Compound	Case	Theory	Remark	Share of the conduction band minimum on layer 2 from the bottom [%]	Share of the conduction band minimum on layer 3 from the bottom [%]
WS₂/MoS₂/WS₂ trilayer with AbA CaC AcA stacking (bottom to top)	stacking sequence read from the bottom up, capital letters denote anions, lattice-matched by strain	r2SCAN+rVV10	not checked against measurements	100	0.00
a stack of α-In2Se3-type Ga2Se3 (fourfold side up), α-In2Se3-type Ga2Se3 (fourfold side down) and α-In2Se3-type Ga2Se3 (fourfold side down) (bottom to top) in AcBbA BcCaB CaAbC stacking	sites lettered from the bottom, anions in capitals	r2SCAN+rVV10	not checked against measurements; rough, as the gap is nearly or fully closed	48	3
stack of MoSe2, WSe2 and WSe2 (bottom to top) in AbA BcB CaC stacking	stacking sequence read from the bottom up, capital letters denote anions, lattice-matched by strain	r2SCAN+rVV10	not checked against measurements	0.00	0.00
3-layer stack of H-MoTe2 in AbA CaC AcA stacking	stacking written from the bottom layer up, anion sites capitalized	rev-vdW-DF2 with spin-orbit coupling	not checked against measurements	51	32